First-principles data

Within r²SCAN, the (1 0 0) surface plane of Au₅Pd₄ (space group I4/mmm) (8.5 Å film) is found to have a surface energy of 1.57 J/m2.
Within PET-MAD-S 1.6 (machine-learned potential), the (0 1 0) surface plane of MoW₄Nb (space group Amm2) (7.9 Å film) is found to have a surface energy of 3.83 J/m2.